Within r2SCAN, Ir3O8Si (Immm) is found to have a ρ_calc of 10.19 g/cc, an average nearest-neighbor distance of 1.856 Å, a lattice parameter a of 6.069 Å, a b lattice parameter of 6.258 Å, a c-axis length of 6.287 Å and an average Si-site bond length (6 nearest neighbors) of 1.814 Å.
Within r2SCAN, Cu3FePd3Pt (Pmm2) is found to have a ρ_calc of 11.65 g/cc, an average nearest-neighbor distance of 2.599 Å, a lattice parameter a of 3.808 Å, a b lattice parameter of 3.852 Å, a c-axis length of 7.390 Å and an average Cu-site bond length (12 nearest neighbors) of 2.673 Å.
BiGeTe2Zr2 (P-4m2) was studied in r2SCAN+D3(BJ), where its ρ_calc equals 8.366 g/cc, its average nearest-neighbor distance equals 2.988 Å, its lattice parameter a equals 4.078 Å, its c-axis length equals 8.585 Å and its average Bi-site bond length (8 nearest neighbors) equals 2.953 Å.
Al4Ru5Ti3 (Pmm2) was studied in PBEsol, where its ρ_calc equals 7.510 g/cc, its average nearest-neighbor distance equals 2.563 Å, its lattice parameter a equals 3.101 Å, its b lattice parameter equals 4.207 Å, its c-axis length equals 12.83 Å and its mean first-shell distance at the Ru site equals 2.757 Å.
Measurements on InO4P (Cmcm) find a density of 4.9 g/cm³. InO4P (P6_222) was studied in HSE06, where its ρ_calc equals 3.205 g/cc, its average nearest-neighbor distance equals 1.602 Å, its lattice parameter a equals 5.505 Å, its c-axis length equals 12.43 Å and its average In-site bond length (4 nearest neighbors) equals 2.002 Å.
RbLa2TlSe4 (P-6m2) was studied in HSE06, where its ρ_calc equals 5.504 g/cc, its average nearest-neighbor distance equals 3.129 Å, its lattice parameter a equals 4.423 Å, its c-axis length equals 15.73 Å and its average La-site bond length (6 nearest neighbors) equals 3.024 Å.
Within r2SCAN+D3(BJ), CI2Sc2 (P-3m1) is found to have a ρ_calc of 5.108 g/cc, an average nearest-neighbor distance of 2.622 Å, a lattice parameter a of 3.650 Å, a c-axis length of 10.02 Å and an average Sc-site bond length (3 nearest neighbors) of 2.416 Å.
Within r2SCAN, ordered TiGa0.75Al0.25 (Pmm2) is found to have a ρ_calc of 5.553 g/cc, an average nearest-neighbor distance of 2.601 Å, a lattice parameter a of 3.097 Å, a b lattice parameter of 4.014 Å, a c-axis length of 10.29 Å and an average Ti-site bond length (7 nearest neighbors) of 2.758 Å.